{"compound": "Sc2C3N6", "space_group": "C2/m", "method": "GW (G₀W₀@PBE)", "calculated widest gap near the Fermi level [eV]": 3.202, "calculated gap between filled and empty levels [eV]": 3.202}
{"compound": "InGa2AlSb4", "space_group": "P-4m2", "method": "HSE", "calculated widest gap near the Fermi level [eV]": 0.775, "calculated gap between filled and empty levels [eV]": 0.775}
{"compound": "tetragonal ordered Ge0.2Si0.8", "space_group": "I-4m2", "system": "C substitutional on Ge (C_Ge), on 1 of 10 sublattice sites", "method": "r²SCAN", "calculated widest gap near the Fermi level [eV]": 0.670, "calculated gap between filled and empty levels [eV]": 0.670, "experiment": "Ge0.2Si0.8 (alloy, amorphous): optical gap = 1.62 eV (film, hydrogenated (a-Si1-xGex:H), glow discharge)"}
{"compound": "Ba2LaTaO6", "space_group": "R-3", "system": "Bi substituting for Ba, 1 in 6", "method": "HSE", "calculated widest gap near the Fermi level [eV]": 2.248, "calculated gap between filled and empty levels [eV]": 1.497, "net spin moment of the cell [μB]": 1, "largest spin moment on one atom [μB]": 0.257}
{"compound": "tetragonal BeCu2I4", "space_group": "I-42m", "system": "neutral native I interstitial (I_i), 35 atoms per supercell", "method": "GGA-PBEsol", "calculated widest gap near the Fermi level [eV]": 1.812, "calculated gap between filled and empty levels [eV]": 0.000}
{"compound": "monoclinic Cd6SSe2Te3", "space_group": "Cm", "method": "M08-HX", "calculated widest gap near the Fermi level [eV]": 3.574, "calculated gap between filled and empty levels [eV]": 3.574}
{"compound": "triclinic KCu2BiCl6", "space_group": "P-1", "system": "neutral interstitial Ar atom (Ar_i), 30 atoms per supercell", "method": "GGA-PBEsol", "calculated widest gap near the Fermi level [eV]": 1.679, "calculated gap between filled and empty levels [eV]": 1.679}
{"compound": "tetragonal ordered Ba0.75Ca0.25F2", "space_group": "I4/mmm", "method": "rSCAN", "calculated widest gap near the Fermi level [eV]": 7.072, "calculated gap between filled and empty levels [eV]": 7.072}
{"compound": "Sb4Te3", "space_group": "R-3m", "method": "PBE0", "remark": "doubtful", "calculated widest gap near the Fermi level [eV]": 0.643, "calculated gap between filled and empty levels [eV]": 0.643}
{"compound": "monoclinic HgGa4P4Se", "space_group": "Cm", "system": "As substitutional on P (As_P) (site 1 of 4), on 1 of 12 sublattice sites", "method": "r2SCAN+D3(BJ)-ATM+SOC", "calculated widest gap near the Fermi level [eV]": 1.134, "calculated gap between filled and empty levels [eV]": 1.134}
{"compound": "orthorhombic Hf2Ni2GaBi", "space_group": "Fdd2", "system": "As substitutional on Bi (As_Bi), on 1 of 4 sublattice sites", "method": "HISS+SOC", "calculated widest gap near the Fermi level [eV]": 0.444, "calculated gap between filled and empty levels [eV]": 0.444}
{"compound": "rhombohedral NaBa3SbO6", "space_group": "R-3c", "system": "neutral Na-on-Sb antisite (Na_Sb), 44 atoms per supercell", "method": "r²SCAN", "calculated widest gap near the Fermi level [eV]": 3.245, "calculated gap between filled and empty levels [eV]": 0.562}
{"compound": "GaAl5P6", "space_group": "P31m", "system": "In substituting for Al (site 1 of 2), 1 in 15", "method": "rMGGAC", "remark": "doubtful: the run may have ended in a false, metastable or unconverged electronic or spin state", "calculated widest gap near the Fermi level [eV]": 2.503, "calculated gap between filled and empty levels [eV]": 2.503}
{"compound": "monoclinic Ga3Al3P4As2", "space_group": "Pm", "system": "neutral native Al interstitial (Al_i), 24 atoms per supercell", "method": "HSE", "calculated widest gap near the Fermi level [eV]": 0.866, "calculated gap between filled and empty levels [eV]": 0.000}
{"compound": "KLaTi2O6", "space_group": "Imm2", "system": "neutral K-on-La antisite, 40-atom cell", "method": "AM05", "calculated widest gap near the Fermi level [eV]": 1.936, "calculated gap between filled and empty levels [eV]": 0.000}
{"compound": "monoclinic ordered Sc0.75Ga0.25N", "space_group": "C2/m", "system": "neutral N vacancy defect (v_N) (next to 2 Ga and 4 Sc), 32 atoms per supercell", "method": "r²SCAN", "calculated widest gap near the Fermi level [eV]": 0.467, "calculated gap between filled and empty levels [eV]": 0.000}